At the DFT (r2SCAN) level, the (101) Ca1 Li2 S4 Si1 surface in #121 shows a surface energy σ of 0.52 J m⁻².
At the r2SCAN+rVV10 level, the (10-11) surface of Bi3ScSe6 in R-3 shows a surface energy σ of 0.42 J m⁻².
At the DFT (r2SCAN) level, the (131) Be1 Er6 S5 surface in #12 shows a surface energy σ of 0.84 J m⁻².
According to r2SCAN+rVV10, the (10-12) surface of Hf2GaN in P63/mmc has a surface energy σ of 2.18 J m⁻².
According to DFT (r2SCAN), the (110) magnesium tetraphosphide surface in #14 has a surface energy σ of 0.84 J m⁻².
At the DFT (r2SCAN) level, the (010) surface of YGe3 in Cmcm shows a surface energy σ of 0.94 J m⁻².
At the DFT (r2SCAN) level, the (01-12) B2 O6 Sc1 Tm1 surface in #148 shows a surface energy σ of 1.06 J m⁻².
At the DFT (r2SCAN) level, the (110) ordered Mg0.75Cd0.25S surface in #215 shows a surface energy σ of 0.63 J m⁻².